## LiSr2ReO6 (I4/m)
DFT (r2SCAN) results
nearest neighbours (Re–O): 1.87 Å
nearest neighbours (Li–O): 2.09 Å
nearest neighbours (Sr–O): 2.59 Å

## Sr3SnN (Pm-3m, #221)
r2SCAN+rVV10 results
highest phonon frequency: 351 cm-1
mean phonon frequency: 138 cm-1
Debye temperature of the mean phonon frequency: 264 K
widest phonon gap: 38 cm-1
zero point energy: 25.6 meV/atom
isochoric specific heat at 298 K: 0.300 J/(g K)

## Mg2NiTa2O8 (C2/c, #15)
hybrid DFT (HSE06) results
electronic permittivity: 3.90
refractive index: 1.97
birefringence: 0.068
reflectance below the gap: 0.107
electronic polarisability: 16.7 Å³ per formula unit

## Ba2SrB2S6 (C2/m, #12)
r2SCAN+rVV10 results
mean phonon frequency (Ba): 75 cm-1
mean phonon frequency (Sr): 123 cm-1
mean phonon frequency (B): 625 cm-1
mean phonon frequency (S): 227 cm-1

## TlHgCl3 (Pnma, #62), mobile holes (h⁺)
r2SCAN+SOC results
Seebeck coefficient at 900 K (doping 1e+18 per cm³): 739 μV/K
Seebeck coefficient at 900 K (doping 1e+19 per cm³): 541 μV/K
Seebeck coefficient at 900 K (doping 1e+20 per cm³): 343 μV/K
Seebeck coefficient at 900 K (doping 1e+21 per cm³): 150 μV/K

## AgMg2InTe4 (I-42m), holes
r2SCAN+SOC results
Seebeck coefficient at 300 K (doping 1e+18 per cm³): 512 μV/K
Seebeck coefficient at 300 K (doping 1e+19 per cm³): 316 μV/K
Seebeck coefficient at 300 K (doping 1e+20 per cm³): 140 μV/K
Seebeck coefficient at 300 K (doping 1e+21 per cm³): 42 μV/K

## AgAlSe2 (P42/m)
r2SCAN+rVV10 results
highest mode slope: 5.6 cm-1/GPa
highest mode Gruneisen parameter: 0.19
least Gruneisen parameter of modes from 50 cm-1: -0.4
bulk modulus: 15 GPa

## KNaSi2O5 (P21/c, #14)
DFT (r2SCAN) results
highest phonon frequency: 1163 cm-1
highest longitudinal phonon frequency at gamma: 1163 cm-1
mean phonon frequency: 445 cm-1
Debye temperature of the mean phonon frequency: 853 K
widest phonon gap: 137 cm-1
zero point energy: 82.7 meV/atom